Calculated properties

[LDA] Zr2PSeS (P2/m) (remark: doubtful: it includes the strain energy of another functional's geometry): energy of mixing from Zr2PS2 and Zr2PSe2 in the R-3m structure = 0.437 meV/atom